[r²SCAN+rVV10, from the Fermi surface] DyPt2Si2 (space group I4/mmm): average Drude plasma frequency = 5.26 eV
[r²SCAN+rVV10, from the Fermi surface] In3Se2S2 (space group C2/m): average Drude plasma frequency = 3.52 eV
[r²SCAN, from the Fermi surface] TiW7 (space group Im-3m): average Drude plasma frequency = 5.82 eV
[r²SCAN, from the Fermi surface] Ti2MnB2 (space group P4/mbm): average Drude plasma frequency = 3.31 eV
[r²SCAN, from the Fermi surface] simple cubic barium bismuthate: average Drude plasma frequency = 4.06 eV
[r²SCAN, from the Fermi surface] TaNiPt2 (space group Pmmn): average Drude plasma frequency = 3.90 eV
[r²SCAN, from the Fermi surface] CsCl-type ScIr: average Drude plasma frequency = 3.57 eV
[r²SCAN, from the Fermi surface] Cu2HfGa (space group P6_3/mmc): average Drude plasma frequency = 4.00 eV